Simulation summary

HSE06 gives V_O with added F near the a-La2O3/a-SiO2 interface (0.5 Å from interface 1 on the amorphous La2O3 side) (remark: one site in one model; a nearby site is lower; a lower state of another sort isn't counted; a lower structure may be missing; not checked against measurements) an EB, positive when bound, relative to interstitial F 4.8 Å deep in amorphous SiO2, EF = E_VBM of amorphous La2O3 of 4.72 eV.